First-principles data

Br$_{6}$CdSr$_{2}$ (P$\bar{3}$, trigonal) by r2SCAN+rVV10 => formation enthalpy -1.93 eV atom⁻¹
Zr2CoSi2 (C2/m) by r2SCAN => formation enthalpy -0.90 eV atom⁻¹
tetragonal double perovskite GaO$_{6}$SbSr$_{2}$ by r2SCAN => formation enthalpy -2.47 eV atom⁻¹
Bi2Sb2Se3 (R-3m) by r2SCAN+D4 => formation enthalpy -0.18 eV atom⁻¹
NaAuF4 (I4/mcm) by PBE0 => formation enthalpy -1.79 eV atom⁻¹
Sc$_{2}$SnTe$_{4}$ (C2/m, monoclinic) by vdW-DF3-opt2 => formation enthalpy -0.93 eV atom⁻¹
Ag$_{2}$Ga$_{2}$SSe$_{3}$ (C2, monoclinic) by r2SCAN => formation enthalpy -0.56 eV atom⁻¹
Ir$_{3}$Se$_{8}$ (R$\bar{3}$, rhombohedral) by r2SCAN => formation enthalpy -0.35 eV atom⁻¹